Co5Cr3 (No. 65) was studied in r²SCAN (remark: doubtful), where its D(E) averaged from about 0.4 eV below to about 0.4 eV above EF equals 0.774 states/eV per atom, its spin polarisation in the vicinity of the Fermi level equals -69.73 %, its Voigt–Reuss–Hill shear modulus equals 86.53 GPa, its isotropic Young's modulus in the Voigt–Reuss–Hill (VRH) scheme equals 217.2 GPa, its largest single-site spin moment (m_max) equals 2.884 Bohr magnetons and its Poisson's ratio (Hill) equals 0.255.

Within LDA, Bi substituting for P in zinc-blende GaP (F-43m) (1 in 16) (remark: doubtful: it includes the strain energy of another functional's geometry) is found to have a substitution energy of 1.56 eV.

Ti3MoIr2 (Cmmm) was studied in PET-MAD-S 1.6 (machine-learned potential), where its lowest zone-center optical phonon frequency (negative if imaginary) equals 104.3 cm⁻¹.

Within SevenNet-0 (machine-learned potential), CeSbTe(100) surface (No. 129) (8.6-Å-thick slab) is found to have a surface formation energy of 0.58 J/m2.